DFT-r2SCAN predicts that orthorhombic AlHf₃As [Cmcm] has an average volume per atom of 20.8 Å^3/atom.
DFT-r2SCAN predicts that orthorhombic InGa₂P₂As [Pmm2] has a hole conductivity effective mass (directional harmonic mean) of 0.181 m0.
DFT-r2SCAN gives hexagonal Al₃Ga₂NiSc₃ [P6̄2m] an a-axis lattice constant of 6.620 angstrom, a lattice parameter c of 4.037 angstrom, a density of 4.487 g/cm^3 and a mean nearest-neighbor separation of 2.616 angstrom.
DFT-PBEsol gives rhombohedral NiFeLa₂O₆ [R3̄] an average volume per atom of 11.2 Å^3/atom.
SCAN predicts that tetragonal CoRuTa₂ [P4/mmm] (pressurized to 4 GPa) has a density of electronic states g(E) within roughly 0.4 eV on either side of the Fermi level of 0.604 states/eV per atom and a maximum atom-resolved spin moment of 1.613 μB.
DFT (LDA) predicts that monoclinic In₄Cu₃ [C2/m] has a density of electronic states g(E) within roughly 0.2 eV on either side of the Fermi level of 0.367 states/eV per atom.
PET-MAD-S 1.6 (machine-learned potential) gives BaSiCl6 [Fm-3m] an average volume per atom of 36.1 Å^3/atom.
DFT-HSE06 predicts that Ba3PbO4 [Amm2] has an E_form of -2.25 eV per atom.
DFT-HSE06 predicts that monoclinic GaPt₄Y₄ [C2/m] has a calculated electronic band gap of 0.00 eV.
DFT-HSE06 predicts that NaAgCrO4 [I-4] has an E_form of -1.34 eV per atom.
EAM (force field) gives orthorhombic AgPd₄W [Pmmm] a shear modulus (VRH average) of 28.95 GPa, a polycrystalline Young's modulus (Hill) of 81.94 GPa, a Poisson's ratio ν_H in the Hill approximation of 0.415, an isotropic aggregate V_P of 3.978 km/s, an aggregate shear-wave velocity V_S of 1.517 km/s and a Θ_D (elastic) of 204.2 K.
DFT-PBEsol predicts that Ga4AlInN6 [Cmmm] (+0.8% uniaxial strain along [001]) has a lowest optical phonon frequency at Γ (imaginary shown as negative) of 86.90 1/cm.
HSE06+D3(BJ) predicts that C11H7AuIN [P-1] (at 4 GPa) has a calculated electronic band gap of 2.95 eV.
DFT (LDA) gives tetragonal Na₂H₄InO₄I [P4/nmm] a CBM effective mass of 0.37 m0.
DFT-r2SCAN gives orthorhombic Pt₃Mo [Pmmn] a density of electronic states g(E) within roughly 0.2 eV on either side of the Fermi level of 0.657 states/eV per atom, a shear modulus (VRH average) of 104.0 GPa, a polycrystalline Young's modulus (Hill) of 278.8 GPa, a Poisson's ratio ν_H in the Hill approximation of 0.340, an isotropic aggregate V_P of 4.798 km/s and an aggregate shear-wave velocity V_S of 2.365 km/s.
GFN1-xTB (tight binding) predicts that trigonal Ge₂Si₅C [P3m1] has an average volume per atom of 19.8 Å^3/atom.
HSE06+D3(BJ) gives triclinic C₆H₈Al₂O₄ [P1̄] (pressurized to 3 GPa) a calculated min. direct gap of 4.256 eV.
DFT-r2SCAN gives tetragonal Sn₂PbBa₂O₇ [I4/mmm] (pressurized to 10 GPa) a hole conductivity effective mass (directional harmonic mean) of 1.893 m0.
MN12-SX gives Pb4SSe2Te [Fmmm] (remark: doubtful) an extinction coefficient at 589 nm of 0.589.
PET-MAD-S 1.6 (machine-learned potential) predicts that Ba4Hf3Se10 [I4/mmm] has a lowest optical phonon frequency at Γ (imaginary shown as negative) of 11.74 1/cm.
N12 predicts that UV2 [Fd-3m] has an average volume per atom of 15.8 Å^3/atom.
SCAN predicts that trigonal Co₃Mn₂Ge [P3̄m1] has an E_form of -0.30 eV per atom.
DFT-PBEsol predicts that monoclinic AuAgLa₆O₁₂ [C2/m] (under biaxial strain of -1.5% in the (001) plane) has a strain energy of 5.826 meV atom⁻¹ and a mean in-plane stress (negative in compression) of -4.013 GPa.
DFT-r2SCAN gives Nb10Mo [C2/m] an a-axis lattice constant of 13.50 angstrom, a unit-cell parameter b of 4.686 angstrom, a lattice parameter c of 7.097 angstrom, a density of 8.715 g/cm^3, a mean nearest-neighbor separation of 2.787 angstrom and an angle between the a and c axes of the conventional cell of 119.5 degrees.
DFT-r2SCAN predicts that rhombohedral SnCdCl₆ [R3̄] has a calculated min. direct gap of 2.540 eV.
MACE-MPA-0 (machine-learned potential) predicts that YTi2Co3 [P4/mmm] has an average volume per atom of 15.0 Å^3/atom.
HSEsol predicts that orthorhombic Al₂Ga₃Hf₃ [Pmmm] has an average volume per atom of 17.4 Å^3/atom.
DFT-r2SCAN predicts that monoclinic FeCrSr₄O₆ [C2/m] has a maximum atom-resolved spin moment of 3.499 μB.
DFT-HSE06 gives rhombohedral CdPb₄S₂Se₃ [R3m] a calculated electronic band gap of 0.90 eV.
BLYP gives orthorhombic Al₈SiCN₄S₂ [Amm2] (ε_[100] = -4.5%, uniaxial) a calculated electronic band gap of 0.00 eV.
HSE06+D3 gives triclinic C₇H₈O₂Te [P1̄] (ε_[010] = +0.75%, uniaxial) a distance from oxygen to the furthest atom in its first coordination sphere of 1.422 angstrom and an average transverse strain of -0.074 %.
PET-MAD-S 1.6 (machine-learned potential) gives tetragonal ordered Ga₀.₅Al₀.₅Se [I4/mcm] a lowest optical phonon frequency at Γ (imaginary shown as negative) of -48.78 1/cm.